Calculated properties

According to DFT (r2SCAN), the (001) surface plane of TmPdAl (Pnma) (terminated by Tm over Pd) has a surface energy of 1.59 J m⁻².
At the DFT (r2SCAN) level, the (110) surface plane of Ca₂Pt₂Ge (C2/c) (terminated by Ca over Pt) shows an outward displacement of the outermost Ca atoms relative to the slab centre of -0.14 Å.